{"compound": "Cd2CuGaTe4", "space_group": "I-42m, No. 121", "method": "HSE06+D3", "volume [Å³/atom]": 29.7}
{"compound": "pyrite-type MgSe2", "space_group": "Pa-3", "method": "HSE06", "calculated least direct gap [eV]": 2.83}
{"compound": "(101) InRh2Sc6 surface", "space_group": "Immm, No. 71", "method": "r2SCAN", "work function [eV]": 3.91}
{"compound": "ErIrP", "space_group": "Pnma", "method": "PBEsol", "volume [Å³/atom]": 16.2}